Calculated properties

[ωB97X-D3(BJ)] TS of the protolysis MoO2(OH)Br(g) + H2O(g) → MoO2(OH)2(g) + HBr(g), on the singlet potential energy surface: Mo-Br distance (breaking bond) = 3.03 Å, Mo-Br Mayer bond order (breaking bond) = 0.37, H-O distance (breaking bond) = 1.29 Å, H-O Mayer bond order (breaking bond) = 0.31, Mo-O distance (forming bond) = 1.99 Å, Mo-O Mayer bond order (forming bond) = 0.64